Computed values

Crystal, Symmetry, Theory, Computed band gap [eV], experiment
aluminium sulfide, Imm2, PBE0, 3.8, "Al2S3 (α, P61): band gap 4.1 eV (300 K)"
BaCa2GaO4F, I4/mcm, DD-r2SCANH, 7.2, -